{"formula": "Pb3BrI5", "sg": "P3m1, trigonal", "xc": "r2SCAN+rVV10", "formation energy [eV/atom]": -1.04}
{"formula": "Pt2CoIrSi8", "sg": "R3m, rhombohedral", "xc": "r2SCAN+rVV10", "remark": "doubtful: it includes the strain energy of another functional's geometry", "formation energy [eV/atom]": -0.47}